Computed values

r²SCAN+rVV10 run on SbCl4F in I-4 finished: Sb 5s electron count per atom (filled states) = 1.2, band center ε_5s − E_VBM of occupied Sb states = -10.14 eV, Sb 5p electron count per atom (filled states) = 1.3, band center ε_5p − E_VBM of occupied Sb states = -4.04 eV, Cl 3p electron count per atom (filled states) = 5.3, band center ε_3p − E_VBM of occupied Cl states = -1.20 eV
r2SCAN run on Gd5Au2Sb in I4/mcm finished: Sb 5s electron count per atom (filled states) = 1.5, mean energy of the filled antimony 5s states measured from the Fermi level = -9.74 eV, Sb 5p electron count per atom (filled states) = 3.8, mean energy of the filled antimony 5p states measured from the Fermi level = -2.97 eV
r2SCAN run on La4Ge2As in I-42d finished: La 5d electron count per atom (filled states) = 2.0, La 4f electron count per atom (filled states) = 0.2, mean energy of the filled lanthanum 4f states measured from the Fermi level = -1.58 eV, Ge 4s electron count per atom (filled states) = 1.4, mean energy of the filled germanium 4s states measured from the Fermi level = -7.85 eV, Ge 4p electron count per atom (filled states) = 3.0
r²SCAN+U run on CrTa2O5N in Cm finished: Cr 3d electron count per atom (filled states) = 4.1, band center ε_3d − E_VBM of occupied Cr states = -2.29 eV, Ta 5d electron count per atom (filled states) = 2.3, band center ε_5d − E_VBM of occupied Ta states = -4.47 eV, O 2p electron count per atom (filled states) = 4.9, band center ε_2p − E_VBM of occupied O states = -3.69 eV
r2SCAN run on Th2Zn17-type Sm2Fe15Al2 finished: Sm 5d electron count per atom (filled states) = 2.5, mean energy of the filled samarium 5d states measured from the Fermi level = -2.16 eV, Fe 3d electron count per atom (filled states) = 6.7, mean energy of the filled iron 3d states measured from the Fermi level = -2.44 eV, Al 3p electron count per atom (filled states) = 2.6, mean energy of the filled aluminum 3p states measured from the Fermi level = -3.75 eV
r2SCAN run on Hf2MnNi3 in P6_3/mmc finished: Hf 5d electron count per atom (filled states) = 3.2, mean energy of the filled hafnium 5d states measured from the Fermi level = -2.63 eV, Mn 3d electron count per atom (filled states) = 5.7, mean energy of the filled manganese 3d states measured from the Fermi level = -2.69 eV, Ni 3d electron count per atom (filled states) = 8.8, mean energy of the filled nickel 3d states measured from the Fermi level = -2.42 eV
r2SCAN run on ErAg2In in Fm-3m finished: In 5p electron count per atom (filled states) = 2.7, mean energy of the filled indium 5p states measured from the Fermi level = -2.59 eV
r2SCAN run on PtAlCrO6 in P4_2nm finished: O 2p electron count per atom (filled states) = 4.9, mean energy of the filled oxygen 2p states measured from the Fermi level = -3.91 eV
r2SCAN run on Sc8Ge3PTe4 in R-3m finished: Sc 3d electron count per atom (filled states) = 1.8, mean energy of the filled scandium 3d states measured from the Fermi level = -2.50 eV, Ge 4s electron count per atom (filled states) = 1.5, mean energy of the filled germanium 4s states measured from the Fermi level = -8.44 eV, Ge 4p electron count per atom (filled states) = 3.4, mean energy of the filled germanium 4p states measured from the Fermi level = -1.97 eV
r²SCAN+rVV10 run on C14H16CuN8O10 in P-1 finished: Cu 3d electron count per atom (filled states) = 9.3, band center ε_3d − E_VBM of occupied Cu states = -2.08 eV, C 2p electron count per atom (filled states) = 2.4, band center ε_2p − E_VBM of occupied C states = -5.89 eV, O 2p electron count per atom (filled states) = 4.7, band center ε_2p − E_VBM of occupied O states = -4.47 eV
r²SCAN+rVV10 run on C12H17NS2 in P21 finished: C 2p electron count per atom (filled states) = 2.9, band center ε_2p − E_VBM of occupied C states = -5.42 eV, H 1s electron count per atom (filled states) = 0.7, band center ε_1s − E_VBM of occupied H states = -6.02 eV, N 2p electron count per atom (filled states) = 3.9, band center ε_2p − E_VBM of occupied N states = -4.29 eV
r2SCAN run on Ra2CeOsO6 in Fm-3m finished: Ce 5d electron count per atom (filled states) = 1.6, mean energy of the filled cerium 5d states measured from the Fermi level = -5.09 eV, Ce 4f electron count per atom (filled states) = 1.0, mean energy of the filled cerium 4f states measured from the Fermi level = -2.54 eV, Os 5d electron count per atom (filled states) = 5.5, mean energy of the filled osmium 5d states measured from the Fermi level = -4.44 eV
r²SCAN+rVV10 run on Na3CePa2Se6 in C2/m finished: Ce 5d electron count per atom (filled states) = 1.8, Ce 4f electron count per atom (filled states) = 1.2, mean energy of the filled cerium 4f states measured from the Fermi level = -0.72 eV, Pa 6d electron count per atom (filled states) = 2.4, Pa 5f electron count per atom (filled states) = 1.9, mean energy of the filled protactinium 5f states measured from the Fermi level = -1.02 eV
r2SCAN run on AuAlSn in C2/m finished: Au 5d electron count per atom (filled states) = 9.5, mean energy of the filled gold 5d states measured from the Fermi level = -5.70 eV, Al 3p electron count per atom (filled states) = 2.2, mean energy of the filled aluminum 3p states measured from the Fermi level = -4.42 eV, Sn 5s electron count per atom (filled states) = 1.6, mean energy of the filled tin 5s states measured from the Fermi level = -6.71 eV
r2SCAN run on Fe7Ni2 in P-3m1 finished: Fe 3d electron count per atom (filled states) = 6.7, mean energy of the filled iron 3d states measured from the Fermi level = -2.87 eV, Ni 3d electron count per atom (filled states) = 8.7, mean energy of the filled nickel 3d states measured from the Fermi level = -3.16 eV
r²SCAN+rVV10 run on Sc3CI5 in P-1 finished: Sc 3d electron count per atom (filled states) = 1.8, band center ε_3d − E_VBM of occupied Sc states = -3.05 eV, C 2p electron count per atom (filled states) = 3.3, I 5p electron count per atom (filled states) = 5.3, band center ε_5p − E_VBM of occupied I states = -3.89 eV
r²SCAN+rVV10 run on Sr3P2 in Ia-3 finished: P 3p electron count per atom (filled states) = 5.0, band center ε_3p − E_VBM of occupied P states = -0.48 eV
r²SCAN+rVV10 run on NaTlPb2Br6 in R3 finished: Br 4p electron count per atom (filled states) = 5.5, band center ε_4p − E_VBM of occupied Br states = -1.89 eV
r2SCAN run on LaTiGe in P4/nmm finished: Ge 4s electron count per atom (filled states) = 1.4, mean energy of the filled germanium 4s states measured from the Fermi level = -8.30 eV, Ge 4p electron count per atom (filled states) = 3.2, mean energy of the filled germanium 4p states measured from the Fermi level = -2.16 eV
r2SCAN run on SrOsO4 in Pbcm finished: Os 5d electron count per atom (filled states) = 5.1, mean energy of the filled osmium 5d states measured from the Fermi level = -5.47 eV, O 2p electron count per atom (filled states) = 4.9, mean energy of the filled oxygen 2p states measured from the Fermi level = -4.18 eV
r²SCAN+rVV10 run on La4SnPTe2 in P2/m finished: La 5d electron count per atom (filled states) = 2.0, La 4f electron count per atom (filled states) = 0.2, mean energy of the filled lanthanum 4f states measured from the Fermi level = -1.98 eV, Sn 5s electron count per atom (filled states) = 1.3, mean energy of the filled tin 5s states measured from the Fermi level = -6.85 eV, Sn 5p electron count per atom (filled states) = 3.0
r2SCAN run on Ca2In5Bi in Pbam finished: In 5s electron count per atom (filled states) = 1.4, mean energy of the filled indium 5s states measured from the Fermi level = -5.03 eV, In 5p electron count per atom (filled states) = 2.1, mean energy of the filled indium 5p states measured from the Fermi level = -2.81 eV, Bi 6s electron count per atom (filled states) = 1.8, mean energy of the filled bismuth 6s states measured from the Fermi level = -10.92 eV
r2SCAN run on Cu4Au3Al in P4/mmm finished: Cu 3d electron count per atom (filled states) = 9.8, mean energy of the filled copper 3d states measured from the Fermi level = -2.97 eV, Au 5d electron count per atom (filled states) = 9.7, mean energy of the filled gold 5d states measured from the Fermi level = -4.88 eV, Al 3p electron count per atom (filled states) = 2.6, mean energy of the filled aluminum 3p states measured from the Fermi level = -4.48 eV
r²SCAN+rVV10 run on C12H8Cl2N2 in P2_1/c finished: Cl 3p electron count per atom (filled states) = 5.1, band center ε_3p − E_VBM of occupied Cl states = -3.24 eV
r2SCAN run on HfPTe in Immm finished: Hf 5d electron count per atom (filled states) = 3.1, mean energy of the filled hafnium 5d states measured from the Fermi level = -3.13 eV, P 3p electron count per atom (filled states) = 3.5, mean energy of the filled phosphorus 3p states measured from the Fermi level = -3.45 eV, Te 5s electron count per atom (filled states) = 1.7, mean energy of the filled tellurium 5s states measured from the Fermi level = -11.35 eV
r2SCAN run on ZrNbBi in I4/mmm finished: Zr 4d electron count per atom (filled states) = 3.2, mean energy of the filled zirconium 4d states measured from the Fermi level = -2.05 eV, Nb 4d electron count per atom (filled states) = 4.3, mean energy of the filled niobium 4d states measured from the Fermi level = -1.91 eV, Bi 6s electron count per atom (filled states) = 1.5, mean energy of the filled bismuth 6s states measured from the Fermi level = -12.00 eV
r²SCAN+U run on NaMn2AsO6 in R3 finished: O 2p electron count per atom (filled states) = 5.0, band center ε_2p − E_VBM of occupied O states = -3.78 eV
r²SCAN+rVV10 run on BaLaAuTe3 in P2_1/m finished: Ba 5p electron count per atom (filled states) = 6.0, band center ε_5p − E_VBM of occupied Ba states = -13.55 eV, La 5d electron count per atom (filled states) = 1.9, La 4f electron count per atom (filled states) = 0.2, band center ε_4f − E_VBM of occupied La states = -1.46 eV, Au 5d electron count per atom (filled states) = 9.8
r2SCAN run on LuAP in I4/mcm finished: Lu 5d electron count per atom (filled states) = 1.1, band center ε_5d − E_VBM of occupied Lu states = -2.83 eV, Lu 4f electron count per atom (filled states) = 14, band center ε_4f − E_VBM of occupied Lu states = -2.42 eV, Al 3p electron count per atom (filled states) = 0.7, band center ε_3p − E_VBM of occupied Al states = -4.04 eV
r2SCAN run on TlInGeF6 in P3m1 finished: In 5p electron count per atom (filled states) = 0.4, band center ε_5p − E_VBM of occupied In states = -4.14 eV, Ge 4s electron count per atom (filled states) = 0.5, band center ε_4s − E_VBM of occupied Ge states = -8.65 eV, Ge 4p electron count per atom (filled states) = 0.7, band center ε_4p − E_VBM of occupied Ge states = -5.95 eV
r2SCAN run on TbPS in Pnma finished: Tb 5d electron count per atom (filled states) = 2.0, P 3p electron count per atom (filled states) = 3.5, S 3p electron count per atom (filled states) = 4.7, band center ε_3p − E_VBM of occupied S states = -2.79 eV
r2SCAN run on LiCdPaS4 in Imma finished: Cd 4d electron count per atom (filled states) = 10, band center ε_4d − E_VBM of occupied Cd states = -7.55 eV, Pa 6d electron count per atom (filled states) = 2.7, Pa 5f electron count per atom (filled states) = 1.7, band center ε_5f − E_VBM of occupied Pa states = -1.33 eV, S 3p electron count per atom (filled states) = 4.7